monoclinic La$_2$W$_3$O$_{12}$ (space group #15) / r2SCAN, of the electrons alone, at long wavelengths / refractive index: 1.932 / double refraction: 0.048
Rb2Sr2W3O12 (space group R-3) / r2SCAN, of the electrons alone, at long wavelengths / refractive index: 2.159 / double refraction: 0.080
brannerite-type CdV$_2$O$_6$ / r2SCAN, of the electrons alone, at long wavelengths / refractive index: 2.319 / double refraction: 0.332
LiClO4 (space group Pnma) / r2SCAN, of the electrons alone, at long wavelengths / refractive index: 1.520 / double refraction: 0.004
monoclinic HfTi$_2$S$_6$ (space group #12) / r2SCAN, of the electrons alone, at long wavelengths / refractive index: 3.342 / double refraction: 1.438
AgCl (space group Pm-3m) / r2SCAN, of the electrons alone, at long wavelengths / refractive index: 2.253 / double refraction: 0.000; vs expt.: AgCl (rock salt (B1), Fm-3m): refractive index 2.0622 (at 589 nm)
cubic MgZrF$_6$ (space group #225) / r2SCAN, of the electrons alone, at long wavelengths / refractive index: 1.399 / double refraction: 0.000
orthorhombic CsZnInF$_6$ (space group #74) / r2SCAN, of the electrons alone, at long wavelengths / refractive index: 1.482 / double refraction: 0.012
orthorhombic RbCdHfF$_7$ (space group #63) / r2SCAN, of the electrons alone, at long wavelengths / refractive index: 1.491 / double refraction: 0.018
trigonal NaLiZnS$_2$ (space group #156) / r2SCAN, of the electrons alone / refractive index: 2.084
K2Zn3O4 (space group C2/c) / r2SCAN, of the electrons alone, at long wavelengths / refractive index: 1.874 / double refraction: 0.044
orthorhombic Cs$_2$PbO$_3$ (space group #63) / r2SCAN, of the electrons alone, at long wavelengths / refractive index: 1.922 / double refraction: 0.162